Calculated properties

PbSe2 (space group I4/mcm, no. 140), Na-for-Pb substitution (Na_Pb), 1 of 8 replaced by HSE06 -> calculated largest gap near E_F 0.366 eV, calculated energy gap between occupied and unoccupied states 0.000 eV
stannite CdCu2S4Sn (space group I-42m, no. 121), As-for-Cd substitution (As_Cd), 1 of 4 replaced by HSE06 -> calculated largest gap near E_F 0.363 eV, calculated energy gap between occupied and unoccupied states 0.000 eV [measured: undoped CdCu2S4Sn (tetragonal, I-42m): band gap 1.38 eV]
InGaAl3As5 (space group Cm) by SG4 -> calculated largest gap near E_F 1.017 eV, calculated energy gap between occupied and unoccupied states 1.017 eV
double perovskite La2MgO6Ti, C-for-O substitution (C_O) (site 3 of 3), 1 of 24 replaced by HSE06 -> calculated largest gap near E_F 2.023 eV, calculated energy gap between occupied and unoccupied states 2.023 eV, net magnetic moment of the simulation cell (spin only) 2 μ_B, largest atomic spin magnetic moment 1.085 μ_B
CdPb3SSe3, freestanding sheet by HISS -> calculated largest gap near E_F 1.935 eV, calculated energy gap between occupied and unoccupied states 1.935 eV
anatase (O2Ti) by HSE06 -> calculated largest gap near E_F 3.716 eV, calculated energy gap between occupied and unoccupied states 3.716 eV [measured: band gap 3.2 eV (anatase, bulk value)]
AgAuGa2Se4 (space group I-4, no. 82) by HSE06 -> calculated largest gap near E_F 0.891 eV, calculated energy gap between occupied and unoccupied states 0.891 eV
CdI2-type S2Si, Mg-for-Si substitution (Mg_Si), 11.1% Mg-doped by r2SCAN-L -> calculated largest gap near E_F 1.663 eV, calculated energy gap between occupied and unoccupied states 0.000 eV